First-principles data

| Compound | Space group | Case | Method | Remark | Magnetic moment [Bohr magnetons per atom] |
|---|---|---|---|---|---|
| CrNV2 | P6_3/mmc, No. 194 | in the Ti2CrN lattice | r2SCAN | doubtful | 0.44 |